Simulation summary

Q: What does HSE06 on r²SCAN+rVV10 geometries give for a free-standing (001) film of 2 cation layers cut from monoclinic (P21/c) ZrO2 (bare) (remark: not checked against measurements; it may have no barrier to the lower form; only metastable; the k-mesh can miss a band edge)?
A: The ionisation energy (mean of both faces) is 7.87 eV, the electron affinity (mean of both faces) is 2.98 eV and the calculated band gap (counting any surface states) is 4.88 eV.

Q: What does one-shot HSE06 on r²SCAN+rVV10 orbitals and geometries give for a Pca2_1 HfO₂ (001) slab in vacuum (6 cation layers) (polar axis c, 1×2 cell, with 2 × (OH⁻ added on the positive face and H⁺ added on the negative face), doped with 1 Zr for Hf per 52 Å² cell, dopants in the outermost cation layer at the polarization's negative face) (remark: not checked against measurements; sensitive to the arrangement of H; the k-mesh can miss a band edge)?
A: The ionisation energy (polarization's positive face) is 7.64 eV, the ionisation energy (polarization's negative face) is 6.54 eV, the electron affinity (polarization's positive face) is 2.37 eV, the electron affinity (polarization's negative face) is 1.28 eV and the calculated band gap (counting any surface states) is 5.26 eV.

Q: What does r²SCAN+rVV10 give for a free-standing (110) film of 8 cation layers cut from polar orthorhombic (Pca21) HfO2 (polar axis c, with 3 HCl taken up on each face per 36 Å² cell) (remark: not checked against measurements; some molecules are loosely bound and turn easily; sensitive to the arrangement of H; the k-mesh can miss a band edge)?
A: The ionisation energy (face with the higher vacuum level) is 7.95 eV, the ionisation energy (face with the lower vacuum level) is 7.78 eV, the electron affinity (face with the higher vacuum level) is 3.74 eV, the electron affinity (face with the lower vacuum level) is 3.56 eV and the calculated band gap (counting any surface states) is 4.21 eV.